[r2SCAN on r2SCAN+rVV10 geometries] free-standing La2O3 (11-20) thin film of 8 cation layers (hexagonal, P-3m1), indexed on a 3.9 × 3.9 × 6.1 Å cell, with 4 H2O taken up on each face per 41 Å² cell (remark: not checked against measurements): relative energy with respect to bulk hexagonal P-3m1 and gas-phase H2O at 0 K = -260.5 meV per cation